We ran r2SCAN+rVV10 on C8H11N3O4Zn in P-1 and found that its electron density-of-states effective mass is 9.2 m₀, its effective density of states for electrons at room temperature is 7e+20 cm⁻³, its energy separation between the two lowest conduction bands is 0.11 eV, its m_h* is 6.3 m₀, its m*_DOS,h is 9.6 m₀ and its effective valence band density of states (300 K) is 7.5e+20 cm⁻³.
When Rb2AgCuF8 in Immm is calculated with r²SCAN, the electron density-of-states effective mass is 39 m₀, the effective density of states for electrons at room temperature is 6.2e+21 cm⁻³, the energy separation between the two lowest conduction bands is 0.08 eV, the m_h* is 4.6 m₀, the m*_DOS,h is 7.6 m₀ and the effective valence band density of states (300 K) is 5.3e+20 cm⁻³.
When NaLiZn2Br6 in C2/c is calculated with r2SCAN+rVV10, the electron density-of-states effective mass is 0.38 m₀, the effective density of states for electrons at room temperature is 5.8e+18 cm⁻³, the energy separation between the two lowest conduction bands is 0.81 eV, the m_h* is 1.7 m₀, the m*_DOS,h is 4.3 m₀ and the effective valence band density of states (300 K) is 2.2e+20 cm⁻³.
We ran r²SCAN on Ba5Er8Zn4O21 in I4/m, tetragonal and found that its electron density-of-states effective mass is 3.3 m₀, its effective density of states for electrons at room temperature is 1.5e+20 cm⁻³, its energy separation between the two lowest conduction bands is 0.22 eV, its m_h* is 1.5 m₀, its m*_DOS,h is 2.2 m₀ and its effective valence band density of states (300 K) is 8e+19 cm⁻³.
We ran r2SCAN+rVV10 on K2SrUSe4 in P2/m, monoclinic and found that its electron density-of-states effective mass is 2.8 m₀, its effective density of states for electrons at room temperature is 1.2e+20 cm⁻³, its splitting between the lowest CB and the next like-spin CB is 0.19 eV, its spin splitting between the conduction band edges is 0.96 eV, its m_h* is 2.1 m₀ and its m*_DOS,h is 2.3 m₀.
We ran r2SCAN+rVV10 on ErPuI6 in R-3, rhombohedral and found that its electron density-of-states effective mass is 14 m₀, its effective density of states for electrons at room temperature is 1.4e+21 cm⁻³, its splitting between the lowest CB and the next like-spin CB is 0.01 eV, its m*_DOS,h is 17 m₀, its effective valence band density of states (300 K) is 1.7e+21 cm⁻³ and its valence-band separation E_v1 − E_v2 within the VBM spin channel is 0.12 eV.
We ran r2SCAN+rVV10 on K3Ce2ScSe6 in C2/m and found that its electron density-of-states effective mass is 1.8 m₀, its effective density of states for electrons at room temperature is 5.9e+19 cm⁻³, its splitting between the lowest CB and the next like-spin CB is 0.09 eV, its m*_DOS,h is 33 m₀, its effective valence band density of states (300 K) is 4.8e+21 cm⁻³ and its valence-band separation E_v1 − E_v2 within the VBM spin channel is 1.49 eV.
We ran r²SCAN on CsLiRe2O8 in P-3m1, trigonal and found that its electron density-of-states effective mass is 15 m₀, its effective density of states for electrons at room temperature is 1.4e+21 cm⁻³, its energy separation between the two lowest conduction bands is 0.00 eV, its m_h* is 5.7 m₀, its m*_DOS,h is 6.9 m₀ and its effective valence band density of states (300 K) is 4.6e+20 cm⁻³.
We ran r²SCAN on Bi2GaTaO7 in Imma, orthorhombic and found that its electron density-of-states effective mass is 0.53 m₀, its effective density of states for electrons at room temperature is 9.7e+18 cm⁻³, its energy separation between the two lowest conduction bands is 0.64 eV, its m_h* is 4.5 m₀, its m*_DOS,h is 8.3 m₀ and its effective valence band density of states (300 K) is 6e+20 cm⁻³.
When Rb3VO3S in R3c, rhombohedral is calculated with r2SCAN+rVV10, the electron density-of-states effective mass is 9.7 m₀, the effective density of states for electrons at room temperature is 7.6e+20 cm⁻³, the energy separation between the two lowest conduction bands is 0.00 eV, the m_h* is 21 m₀, the m*_DOS,h is 21 m₀ and the effective valence band density of states (300 K) is 2.5e+21 cm⁻³.
When Y3Sc2Al3O12 garnet is calculated with r²SCAN, the electron density-of-states effective mass is 0.97 m₀, the effective density of states for electrons at room temperature is 2.4e+19 cm⁻³, the energy separation between the two lowest conduction bands is 0.16 eV, the m_h* is 3.6 m₀, the m*_DOS,h is 2.9 m₀ and the effective valence band density of states (300 K) is 1.2e+20 cm⁻³.
We ran r2SCAN+rVV10 on BaCa5As4 in C2/m and found that its electron density-of-states effective mass is 1.4 m₀, its effective density of states for electrons at room temperature is 4.1e+19 cm⁻³, its energy separation between the two lowest conduction bands is 0.11 eV, its m_h* is 0.88 m₀, its m*_DOS,h is 1.2 m₀ and its effective valence band density of states (300 K) is 3.2e+19 cm⁻³.
We ran r2SCAN+rVV10 on C8H13NO5S in Cmc21 and found that its electron density-of-states effective mass is 4.8 m₀, its effective density of states for electrons at room temperature is 2.6e+20 cm⁻³, its energy separation between the two lowest conduction bands is 0.03 eV, its m_h* is 3.2 m₀, its m*_DOS,h is 4.4 m₀ and its effective valence band density of states (300 K) is 2.3e+20 cm⁻³.
When Cr2SiO4 in Fddd is calculated with r2SCAN+U, the electron density-of-states effective mass is 2.0 m₀, the effective density of states for electrons at room temperature is 6.8e+19 cm⁻³, the splitting between the lowest CB and the next like-spin CB is 0.06 eV, the m_h* is 5.3 m₀, the m*_DOS,h is 12 m₀ and the effective valence band density of states (300 K) is 1e+21 cm⁻³.
We ran r²SCAN on Ca3SiO in Pnma, orthorhombic and found that its electron density-of-states effective mass is 0.32 m₀, its effective density of states for electrons at room temperature is 4.5e+18 cm⁻³, its energy separation between the two lowest conduction bands is 0.00 eV, its m_h* is 0.17 m₀, its m*_DOS,h is 0.35 m₀ and its effective valence band density of states (300 K) is 5.3e+18 cm⁻³.
When K3Ac3ZrS8 in R-3m is calculated with r2SCAN+rVV10, the electron density-of-states effective mass is 0.89 m₀, the effective density of states for electrons at room temperature is 2.1e+19 cm⁻³, the energy separation between the two lowest conduction bands is 0.29 eV, the m_h* is 2.9 m₀, the m*_DOS,h is 5.9 m₀ and the effective valence band density of states (300 K) is 3.6e+20 cm⁻³.
We ran r2SCAN+rVV10 on C18H21N in P-1, triclinic and found that its electron density-of-states effective mass is 9.7 m₀, its effective density of states for electrons at room temperature is 7.6e+20 cm⁻³, its energy separation between the two lowest conduction bands is 0.00 eV, its m_h* is 8.0 m₀, its m*_DOS,h is 7.3 m₀ and its effective valence band density of states (300 K) is 4.9e+20 cm⁻³.
When Ac6PuO12 in R-3 is calculated with r²SCAN, the electron density-of-states effective mass is 15 m₀, the effective density of states for electrons at room temperature is 1.4e+21 cm⁻³, the splitting between the lowest CB and the next like-spin CB is 0.00 eV, the spin splitting between the conduction band edges is 0.62 eV, the m_h* is 22 m₀ and the m*_DOS,h is 7.5 m₀.
When gadolinium oxytelluride in I4/mmm, tetragonal is calculated with r²SCAN, the electron density-of-states effective mass is 4.8 m₀, the effective density of states for electrons at room temperature is 2.6e+20 cm⁻³, the splitting between the lowest CB and the next like-spin CB is 0.37 eV, the m_h* is 0.50 m₀, the m*_DOS,h is 3.0 m₀ and the effective valence band density of states (300 K) is 1.3e+20 cm⁻³.
When K8SnSb4 in Fd-3m, cubic is calculated with r2SCAN+rVV10, the electron density-of-states effective mass is 0.19 m₀, the effective density of states for electrons at room temperature is 2.1e+18 cm⁻³, the energy separation between the two lowest conduction bands is 0.37 eV, the m_h* is 13 m₀, the m*_DOS,h is 22 m₀ and the effective valence band density of states (300 K) is 2.7e+21 cm⁻³.
We ran r2SCAN+rVV10 on C20H24Br2N8O6S2 in P-1 and found that its electron density-of-states effective mass is 11 m₀, its effective density of states for electrons at room temperature is 8.7e+20 cm⁻³, its energy separation between the two lowest conduction bands is 1.68 eV, its m_h* is 43 m₀, its m*_DOS,h is 14 m₀ and its effective valence band density of states (300 K) is 1.4e+21 cm⁻³.
We ran r2SCAN+rVV10 on Rb2TcBrCl5 in I4mm, tetragonal and found that its electron density-of-states effective mass is 3.5 m₀, its effective density of states for electrons at room temperature is 1.7e+20 cm⁻³, its splitting between the lowest CB and the next like-spin CB is 0.07 eV, its m_h* is 2.7 m₀, its m*_DOS,h is 3.9 m₀ and its effective valence band density of states (300 K) is 1.9e+20 cm⁻³.
We ran r2SCAN+U on Rb3CeF6 in Fm-3m, cubic and found that its electron density-of-states effective mass is 0.46 m₀, its effective density of states for electrons at room temperature is 7.9e+18 cm⁻³, its splitting between the lowest CB and the next like-spin CB is 0.99 eV, its spin splitting between the conduction band edges is 0.02 eV, its m*_DOS,h is 29 m₀ and its effective valence band density of states (300 K) is 4e+21 cm⁻³.
We ran r²SCAN on YScOSe2 in P4/nmm, tetragonal and found that its electron density-of-states effective mass is 0.88 m₀, its effective density of states for electrons at room temperature is 2.1e+19 cm⁻³, its energy separation between the two lowest conduction bands is 0.43 eV, its m_h* is 0.96 m₀, its m*_DOS,h is 5.3 m₀ and its effective valence band density of states (300 K) is 3.1e+20 cm⁻³.
We ran r2SCAN+rVV10 on Tl3Mn2USe6 in C2/m, monoclinic and found that its electron density-of-states effective mass is 1.7 m₀, its effective density of states for electrons at room temperature is 5.4e+19 cm⁻³, its splitting between the lowest CB and the next like-spin CB is 0.07 eV, its spin splitting between the conduction band edges is 0.50 eV, its m_h* is 0.83 m₀ and its m*_DOS,h is 1.0 m₀.
When LaCeGeCl2 in P3m1, trigonal is calculated with r2SCAN+rVV10, the electron density-of-states effective mass is 1.1 m₀, the effective density of states for electrons at room temperature is 3e+19 cm⁻³, the splitting between the lowest CB and the next like-spin CB is 0.16 eV, the m*_DOS,h is 24 m₀, the effective valence band density of states (300 K) is 2.9e+21 cm⁻³ and the valence-band separation E_v1 − E_v2 within the VBM spin channel is 0.27 eV.
When marcasite-type ruthenium ditelluride is calculated with r²SCAN, the electron density-of-states effective mass is 1.7 m₀, the effective density of states for electrons at room temperature is 5.7e+19 cm⁻³, the energy separation between the two lowest conduction bands is 0.00 eV, the m_h* is 0.45 m₀, the m*_DOS,h is 0.72 m₀ and the effective valence band density of states (300 K) is 1.5e+19 cm⁻³.
We ran r2SCAN+rVV10 on C3H12N12O2 in P-1 and found that its electron density-of-states effective mass is 9.0 m₀, its effective density of states for electrons at room temperature is 6.7e+20 cm⁻³, its energy separation between the two lowest conduction bands is 0.03 eV, its m_h* is 11 m₀, its m*_DOS,h is 11 m₀ and its effective valence band density of states (300 K) is 9.5e+20 cm⁻³.
We ran r²SCAN on Rb2Bi(ClO4)5 in P-1 and found that its electron density-of-states effective mass is 13 m₀, its effective density of states for electrons at room temperature is 1.2e+21 cm⁻³, its energy separation between the two lowest conduction bands is 0.00 eV, its m*_DOS,h is 23 m₀, its effective valence band density of states (300 K) is 2.8e+21 cm⁻³ and its splitting of the top two valence bands is 0.03 eV.
When rubidium tetrachlorozincate in Pnma, orthorhombic is calculated with r2SCAN+rVV10, the electron density-of-states effective mass is 0.43 m₀, the effective density of states for electrons at room temperature is 7.2e+18 cm⁻³, the energy separation between the two lowest conduction bands is 0.81 eV, the m_h* is 1.6 m₀, the m*_DOS,h is 3.2 m₀ and the effective valence band density of states (300 K) is 1.4e+20 cm⁻³.
We ran r2SCAN+rVV10 on RbAuTe2 in P4/mbm and found that its electron density-of-states effective mass is 4.4 m₀, its effective density of states for electrons at room temperature is 2.3e+20 cm⁻³, its energy separation between the two lowest conduction bands is 0.00 eV, its m_h* is 1.5 m₀, its m*_DOS,h is 4.2 m₀ and its effective valence band density of states (300 K) is 2.2e+20 cm⁻³.
When NaTl2Al3F12 in R-3m is calculated with r²SCAN, the electron density-of-states effective mass is 6.4 m₀, the effective density of states for electrons at room temperature is 4.1e+20 cm⁻³, the energy separation between the two lowest conduction bands is 0.26 eV, the m_h* is 17 m₀, the m*_DOS,h is 25 m₀ and the effective valence band density of states (300 K) is 3.2e+21 cm⁻³.